| formula | space group | system | theory | remark | result |
|---|---|---|---|---|---|
| Se(CF3) + H⁺ + 2e⁻ channel in the electron ionization of gas-phase SeH(CF3) | - | - | CCSD(T)//ωB97X-D3(BJ) | not checked against measurements | thermochemical threshold at 0 K 16.90 eV |
| otherwise H-covered Si(001)-2×1 | - | band of the umbrella of SiH3 bonded to Ge (one mode per cell) at the reacting site after the step SiH4(g) → SiH3* + H* (at the two atoms of one dimer (bare Si and bare Ge)), 2.4 nm² cell | DFT-PBEsol | not checked against measurements; the product may have lower forms | IR intensity per cell with the field normal to the surface 120 km/mol |
| HfO2 with the tetragonal P42/nmc structure | - | clamped to the polar phase's (101) plane at +1% biaxial strain, in its own lowest orientation | DFT (LDA) | not checked against measurements | minimum pseudocubic lattice parameter 5.008 Å; second-longest pseudocubic lattice parameter 5.027 Å; longest edge of the pseudocubic cell 5.118 Å |
| bare NiSi(010), in the setting Pnma, whose b is the shortest axis | - | surface Si atom (bonded to 2 Ni, and to O and N of the adsorbate; 0.3 Å above the adsorbate-free surface's top heavy atom) beside reacted NO (split into N (on Ni and Si) and O (on Si)), coverage 0.89 per nm² | r2SCAN ΔSCF on r2SCAN+rVV10 geometries | its lab check passed, but had no case like this; the thin slab distorts; the surface is metastable, as it has a lower form; other products may be lower | Si 2p3/2 core-electron binding energy (CEBE) from EF on a scale anchored to one measured line 100.38 eV; ΔEB(Si 2p3/2) relative to the substrate line 0.82 eV; initial-state term of ΔEB(Si 2p3/2) relative to the substrate line 0.41 eV; final-state (screening) contribution to the Si 2p3/2 binding energy shift from the substrate line 0.41 eV |
| Sb-doped polar orthorhombic ZrO2 (Pca2₁) with Sb on 12.5% of cation sites and charge-compensating vacancies on 3.12% of O sites | - | stress-free, one quasi-random Zr28Sb4O62 cell | DFT (LDA) | not checked against measurements | a 5.272 Å; b 5.047 Å; lattice constant c 5.061 Å |
| the reaction MoN(CO)2* → MoN(CO)* + CO* on Mo(110) | - | - | r2SCAN+rVV10//rev-vdW-DF2 | the same calculation in rev-vdW-DF2 missed its lab check | activation energy from the adsorbed reactant 0.34 eV |
| unsaturated Ga bond with As_2O back-bonds near the interface of Al2O3 on cation-terminated In0.5Ga0.5As(001) | - | 0.5 Å into the In0.5Ga0.5As from interface 1, the upper cation-terminated (001) face of In0.5Ga0.5As against Al2O3, total charge +1, reaction: Ga-H + H in a bond of the channel → bare Ga + H2 | HSE06 + transition-state theory with a kT/h prefactor | one path at one site in one model; the bonds that change differ from those named; the products have a lower arrangement; not checked against measurements | log10 of the backward rate constant in s⁻¹, including ZPE correction, at 125 °C -0.6; log10 of the backward rate constant in s⁻¹, including ZPE correction, at 400 °C 5.2 |
| gaseous RuI2(CO)3 | - | name: tricarbonyldiiodoruthenium | binary-encounter-Bethe (BEB) theory on Hartree-Fock orbitals with an ωB97M-V threshold | not checked against measurements; its ionization threshold is unsure; Hartree-Fock's electronic state may differ from DFT's | maximum total EI cross section 21.4 Å²; electron energy at the peak of the ionisation cross section 71 eV |
| a-In-Ga-O (cation ratio In:Ga = 1:5) | - | Ga atom (bonded to 4 O; 3.69 Å from the defect) at interstitial H (charge +1; as a hydroxyl; nearest metals Ga at 2.3 Å, Ga at 2.6 Å, Ga at 2.6 Å, Ga at 2.7 Å and Ga at 2.9 Å) | LAK on r2SCAN geometries | such values missed their lab check; a learned potential made the glass; the sign means little, as η is near 1 | ⁷¹Ga C_Q -13.0 MHz |
| gaseous TeO2Cl | - | name: chlorodioxotellurium | B2GP-PLYP-D3(BJ)//ωB97X-D3(BJ) | - | adiabatic electron affinity EA_ad 4.62 eV |
| cassiterite (SnO2) | - | Mn-for-Sn substitution, with the pure elements as reservoirs | DFT-HSE06 | a hybrid suits this metal reservoir poorly; not checked against measurements | defect formation energy E^f for a mid-gap Fermi level 0.32 eV; favoured charge state with the Fermi energy at the middle of the band gap 0.00 e; formation energy at the VBM for charge state +1 0.01 eV; formation energy at the VBM for charge state 0 0.32 eV; formation energy at the VBM for charge state -1 2.66 eV |
| α-quartz SiO2 | - | As-for-Si substitution neighboring a Ge-for-Si substitution, charge 0, spin 1/2, about C1 symmetry, nucleus: O with 1 Ge at 1.75 Å and 1 As at 1.86 Å, 1.86 Å from the atom with the most spin | DFT-HSE06 | this charge is never the stable one | smallest-magnitude principal value of the ¹⁷O hyperfine tensor -36.3 MHz; oxygen-17 hyperfine interaction tensor eigenvalue with the middle absolute value -38.4 MHz; ¹⁷O HFC principal value Aii (greatest in magnitude) -190 MHz; core spin-polarisation contribution to A_iso(¹⁷O) 42.9 MHz |
| hydroxylated β-Ga2O3(010) (5.8 terminal and 5.8 bridging OH/nm²) after adsorption of 0.7 HF/nm² | - | 1.37 nm² cell | r2SCAN+rVV10 | - | mean Bader charge of added F bonded to 1 Ga -0.78 e; d(F-Ga), mean for added F bonded to 1 Ga 1.839 Å |
| bare W(110) | - | dicarbonyl(methylcyclopentadienyl)(nitrosyl)molybdenum adsorbed on a full inhibitor layer of butanethiol (bound by BuSH → C4H9* + S* + ½ H2; 2.7 per nm²), 1.48 nm² cell | optB88-vdW//r2SCAN+rVV10 | not checked against measurements | non-dissociative adsorption energy (negative if bound) -0.94 eV |
| RuCl2(CO) adspecies on the Al termination of RuAl(100) | - | - | rev-vdW-DF2 | this method missed its lab check | energy of formation from Ru(s), CH4(g), H2O(g), HCl(g) and H2(g) -1.56 eV |
| gaseous ZrCpCl3⁺ | - | doublet, cation of: trichloro(cyclopentadienyl)zirconium | ωB97X-D3(BJ) | - | Hirshfeld charge on Zr 0.60 e; total Hirshfeld charge of the cyclopentadienyl group 0.68 e; minimum Hirshfeld charge on a single Cl atom -0.10 e; maximum Hirshfeld partial charge among the Cl atoms -0.07 e; Zr Hirshfeld spin population 0.05; Cp spin population (Hirshfeld) 0.81 |
| amorphous In-Ga-Zn-O (In:Ga:Zn = 2:1:2) | - | Zn atom (bonded to 4 O at 1.92 to 2.05 Å), defect-free, quenched sample 4 | LAK on r2SCAN geometries | such values missed their lab check; a learned potential made the glass | ⁶⁷Zn NMR quadrupolar coupling parameter C_Q -14.3 MHz |
| an adlayer of AlCl on Rh(211) | - | 1.07 nm² cell | r2SCAN+rVV10//rev-vdW-DF2 | not checked against measurements; the slab's lower magnetic state isn't used | average adsorption energy per adsorbate at a coverage of 0.9 nm⁻² (negative if bound) -4.69 eV; average adsorption energy per adsorbate at a coverage of 2.8 nm⁻² (negative if bound) -4.69 eV; average adsorption energy per adsorbate at a coverage of 4.7 nm⁻² (negative if bound) -4.59 eV; average adsorption energy per adsorbate at a coverage of 7.5 nm⁻² (negative if bound) -4.44 eV; average adsorption energy per adsorbate at a coverage of 9.4 nm⁻² (negative if bound) -4.32 eV; average adsorption energy per adsorbate at a coverage of 11.2 nm⁻² (negative if bound) -4.04 eV |
| NiSi2 | Fm-3m | randomly placed P atoms on Si sites, 12.1 per 100 lattice sites, or 18% of the Si sites | DFT-PBEsol | - | atomic RMSD from ideal lattice sites 0.04 Å; largest principal strain against the perfect crystal at equal volume (in any cell, uncertain by up to 2 points) 0.5 % |
| Ag | Fm-3m | adsorbed atomic S on the (111) surface, unreconstructed, with the A step (close-packed, with a square microfacet), on the vicinal (557) surface with terraces 14.1 Å wide, one S per 8.6 Å of step | RPBE on rescaled PBEsol geometries | not checked against measurements; sensitive to the k-mesh | energy gain on moving from the preferred terrace site to the preferred step site (positive if more stable at the step) 0.16 eV; change in step line energy upon S segregation from the terrace to the step edge -18 meV/Å; log10 enrichment factor of the preferred step site over the preferred terrace site from dilute-limit Boltzmann statistics at 25 °C 2.8; log10 enrichment factor of the preferred step site over the preferred terrace site from dilute-limit Boltzmann statistics at 200 °C 1.7; log10 enrichment factor of the preferred step site over the preferred terrace site from dilute-limit Boltzmann statistics at 400 °C 1.2 |
| amorphous form of InGaZnO4 | - | In atom (bonded to 5 O; 2.76 Å from the defect) at interstitial H (charge +1; as a hydroxyl; nearest metals Zn at 2.3 Å, Zn at 2.5 Å, In at 2.5 Å, In at 2.6 Å and In at 2.8 Å) | LAK on r2SCAN geometries | such values missed their lab check, which had only other elements; a learned potential made the glass; the sign means little, as η is near 1 | ¹¹⁵In nuclear quadrupole coupling constant (C_Q) 237 MHz |
| the gas-phase silylation Al(CH3)3 + SiH2Cl2 → Al(SiHCl2)(CH3)2 + CH4 | - | - | r2SCAN-D4//ωB97X-D3(BJ) | not checked against measurements | enthalpy of reaction at 298 K -9.9 kJ mol⁻¹ |
| Si3Ge:As (P-4m2, [As] = 3.8×10²⁰ cm⁻³, 3.12% of Ge sites) | - | ordered alloy, periodic array of neutral dopants, at the undoped r2SCAN lattice, no spin-orbit coupling | LAK on r2SCAN geometries | not checked against measurements | Fermi velocity relative to that of the undoped band, corrected for supercell zone folding 1; Bloch spectral weight of the unfolded band at the Fermi level EF 87 %; As character of the band at the Fermi surface 5.9 %; projection of the pristine host band onto the atom the dopant replaces, at the Fermi surface 1.3 % |
| zinc-blende BP | F-43m | interstitial Cr | r2SCAN with HSE06 band edges | a lower state may be missing; a charge may not be stable | highest stable charge q 2 e |
| cubic TiN | Fm-3m | V_N–S complex, S next to 6 Ti | DFT-r2SCAN | - | lowest of the three local vibrational mode energies of S (host atoms fixed) 53 meV; intermediate ħω of the three localized S modes in a rigid host lattice 53 meV; highest vibrational mode energy ħω of S (host atoms fixed) 53 meV |
| amorphous In-Ga-Zn oxide (In:Ga:Zn = 1:1:2) | - | Ga atom (bonded to 4 O; 3.59 Å from the defect) at an O vacancy holding one H (charge -1; as H on metal; the missing O was bonded to 1 In and 2 Zn; nearest metals Zn at 1.9 Å, Zn at 2.3 Å, Zn at 2.9 Å, In at 2.9 Å and Zn at 3.3 Å) | HSE06 on r2SCAN geometries | such values missed their lab check; a learned potential made the glass; it may ionize in a larger cell; metals trap two of the electrons, and in HSE06 such forms are almost never as stable as charge +1; includes a lasting rearrangement of the glass | ⁷¹Ga C_Q -13.0 MHz |
| supported Rh_2 cluster on bare ZrN(100) | - | lowest form found, unreacted with the surface | RPBE | the same calculation in r2SCAN+rVV10 missed its lab check | island binding energy per atom with respect to well-separated adatoms (> 0 if bound) 0.22 eV; reaction energy for cluster(N) → cluster(N−1) + isolated adatom, all adsorbed 0.44 eV; formation energy per atom relative to the bulk metal 0.83 eV; E_bind per atom, free-atom reference (positive = stable) 4.15 eV |
| HCl on GaN(0001) covered by Cl at three-quarters of a monolayer, counted per top Ga atom | - | coverage 0.95 per nm², intact | rev-vdW-DF2//r2SCAN+rVV10 | not checked against measurements; the slab has an unscreened polarization field | adsorption energy, defined as E(adsorbate/surface) − E(surface) − E(free adsorbate) -0.17 eV |
| a-Si3N4 slab terminated by NH2 (4.3 nm⁻²) and NH (4.3 nm⁻²) | - | Mo(CO)6 adsorbed on a full inhibitor layer of butylamine (bound by BuNH2 → C4H11N*; 1.7 per nm²), 1.16 nm² cell, gas at 10 Pa | transition-state theory on rev-vdW-DF2//r2SCAN+rVV10 | not checked against measurements; one patch of a glass that a learned potential made; the slab has a lower form; with estimated vibrations | log10(θ) at adsorption-desorption equilibrium for the intact molecule, 250 °C, reactions ignored -8.8 |
| B solute at the hcp Ru Σ7 (0001) twist grain boundary | - | one solute atom per 1.33 nm² | DFT-r2SCAN | only its sign was checked against measurements | Rice-Wang strengthening energy per solute atom (positive = strengthening, negative = embrittling), solute in its most stable site on either fracture surface 0.18 eV; change in work of separation per area, solute in the most favourable surface site on either side of the fracture 0.02 J m-2 |
| surface reaction SiCl2CH3_ads → CH3_ads + SiCl2_ads on Mo3Si(110), Si termination | - | - | harmonic transition-state theory on rev-vdW-DF2 | this method missed its lab check on barriers | log10 of the forward rate constant in s⁻¹ at 200 °C 1.3; log10 of the forward rate constant in s⁻¹ at 300 °C 3.3; log10 of the forward rate constant in s⁻¹ at 400 °C 4.7; log10 of the reverse rate coefficient in s⁻¹ per surface site at 300 °C, for unit coverages of the reacting species 4.9 |
| gaseous CF3CH2CHF2 | - | name: 1,1,1,3,3-pentafluoropropane | binary-encounter-Bethe (BEB) theory on Hartree-Fock orbitals with an ωB97M-V threshold | not checked against measurements; its ionization threshold is unsure | total electron ionization cross section at 200 eV 9.00 Å²; total electron ionization cross section at 500 eV 5.99 Å²; total electron ionization cross section at 1000 eV 3.82 Å² |